DFT results

1. Ba7Rh(BO3)6 (R-3): r2SCAN one-dimensional r.m.s. amplitude of vibration of barium atoms at 298 K 0.100 Å, one-dimensional r.m.s. amplitude of vibration of rhodium atoms at 298 K 0.071 Å, one-dimensional r.m.s. amplitude of vibration of boron atoms at 298 K 0.089 Å, one-dimensional r.m.s. amplitude of vibration of oxygen atoms at 298 K 0.106 Å
2. Y3MgO (Pm-3m): r2SCAN one-dimensional r.m.s. amplitude of vibration of yttrium atoms at 298 K 0.085 Å, one-dimensional r.m.s. amplitude of vibration of magnesium atoms at 298 K 0.092 Å, one-dimensional r.m.s. amplitude of vibration of oxygen atoms at 298 K 0.084 Å
3. SrGeIrO6 (P-31c): r2SCAN one-dimensional r.m.s. amplitude of vibration of strontium atoms at 298 K 0.087 Å, one-dimensional r.m.s. amplitude of vibration of germanium atoms at 298 K 0.070 Å, one-dimensional r.m.s. amplitude of vibration of iridium atoms at 298 K 0.065 Å, one-dimensional r.m.s. amplitude of vibration of oxygen atoms at 298 K 0.086 Å
4. ScNi5 (P6/mmm): r2SCAN one-dimensional r.m.s. amplitude of vibration of scandium atoms at 298 K 0.097 Å, one-dimensional r.m.s. amplitude of vibration of nickel atoms at 298 K 0.075 Å